Calculated properties

CaSb [P6$_{3}$/mmc, hexagonal] / r²SCAN / V/N: 32.4 Å3/atom